## Fe4Co5 (space group I4/mmm), on the lattice of Fe4Pd5
GGA-PBEsol results
mean nearest-neighbour distance: 2.564 Å
mean distance between the cobalt site and the 12 closest atoms: 2.640 Å

## Ag5In (space group P-62m)
GGA-PBEsol results
density: 10.46 g/cm^3
mean nearest-neighbour distance: 2.894 Å
lattice constant a: 5.023 Å
lattice parameter c: 4.756 Å
mean distance between the silver site and the 12 closest atoms: 2.903 Å

## YCoF6 (space group R-3), in the InCoF6 lattice
GGA-PBEsol results
DOS near EF (about ±0.2 eV): 0.835 states/eV per atom
spin polarisation near the Fermi level: -100 %
maximum site-projected spin moment: 3.092 Bohr magnetons

## PdAgN2 (space group R-3m)
r2SCAN meta-GGA results
DOS near EF (about ±0.2 eV): 0.881 states/eV per atom
average band velocity magnitude at EF: 2.498 10⁵ m/s
isotropically averaged Drude plasma energy: 3.759 eV
ħω_p,ab: 3.824 eV
intraband plasma energy for polarisation parallel to the c axis: 3.623 eV
orientation-averaged ρλ product: 9.759 10⁻¹⁶ Ω m²

## CsScGeBr6 (space group P312), +4.5% shear deformation between [11-20] and [0001]
GGA-PBEsol results
remark: without LO-TO splitting
highest Γ-point phonon frequency: 254 1/cm

## RePt3 (space group I4/mmm)
DFT-LDA results
DOS near EF (about ±0.2 eV): 0.637 states/eV per atom
average band velocity magnitude at EF: 5.336 10⁵ m/s

## BaLuO6I (space group P312)
HSE06 hybrid DFT results
calculated Eg: 4.12 eV

## Y3CuSnS7 (space group P63), (0001) biaxial strain, ε = +3%
r2SCAN meta-GGA results
lattice constant a: 10.03 Å
lattice parameter c: 6.010 Å
density: 4.272 g/cm^3
mean nearest-neighbour distance: 2.427 Å
smallest first-neighbour distance of copper: 2.235 Å
longest Cu bond length in the first coordination shell: 2.235 Å
measured: unstrained Y3CuSnS7 (hexagonal, P63): a = 9.67 Å, density 4.468 g/cm³ (X-ray density)

## TlCl2Br (space group Cm)
HSE06+D3 results
remark: without LO-TO splitting
highest Γ-point phonon frequency: 246 1/cm

## ordered Hf0.5Zr0.5VGe (space group I4mm)
GGA-PBEsol results
cell volume per atom: 16.3 Å³ per atom

## Tl2HfBr2I4 (space group C2/m)
HSE06 hybrid DFT results
heat of formation: -1.14 eV/atom

## ordered Al0.25Ga0.75P0.5As0.25Sb0.25 (space group Pmm2)
HSE06 hybrid DFT results
density: 4.469 g/cm^3
mean nearest-neighbour distance: 2.433 Å
lattice constant a: 4.019 Å
lattice parameter b: 8.046 Å
lattice parameter c: 5.685 Å
avg. distance from Ga to its 4 NNs: 2.475 Å